Compound	Case	Theory	Remark	Result
Co native oxide surface model: wurtzite CoO(0001), 5.7 OH/nm², all bridging	reaction [C5H7O2]* + MoCl5 → Cl* + [C5H7O2]MoCl4* at a full inhibitor layer of acetylacetone (enol) (bound by Hacac + OH* → C5H7O2* + H2O; 2.8 per nm²), 1.40 nm² surface unit cell	rev-vdW-DF2//r2SCAN+rVV10	not checked against measurements; this method nearly closes the oxide's gap	reaction energy before product desorption, relative to the separated reactants -1.74 eV
free-standing rock-salt (Fm-3m) MgO(110) slab with 10 cation layers	2×2 in-plane cell, uptake of 5 H2O per face per 50 Å²	r2SCAN on r2SCAN+rVV10 geometries	not checked against measurements; some molecules are loosely bound and turn easily; sensitive to the arrangement of H	size of the vacuum-level shift from one face to the other 0.00 eV
unsupported (001) nanosheet comprising 2 cationic layers of orthorhombic Pca21-HfO2	[001] polar axis, F⁻ ions added on the positive face and oxygen replaced with fluorine on the negative, 1 per face per 26 Å², face polarity from the unrelaxed cut	r2SCAN+rVV10	not checked against measurements; the film left that phase as it relaxed, and what it became depends on the search	mean bond length of F bound to 1 cation (at the polarization's positive face) 1.90 Å; mean Bader charge of F bound to 1 cation (at the polarization's positive face) -0.69 e; average bond length d_avg of O coordinated to 2 metal atoms at the surface with positive polarization charge 1.95 angstrom; average Bader charge of O_2c on the P+ surface -1.20 e; average bond length d_avg of O coordinated to 3 metal atoms at the surface with positive polarization charge 2.15 angstrom; average Bader charge of O_3c on the P+ surface -1.26 e
4H-silicon carbide	Hg(Si) center, at a hexagonal (h) Si lattice site, total spin moment 2 μB in the 0 charge state and 1 μB in the -1 charge state	DD-r2SCAN	-	configuration coordinate displacement ΔQ for the 0/-1 transition 1.23 amu^½ Å; maximum displacement of any atom between the q = 0 and q = -1 geometries 0.07 angstrom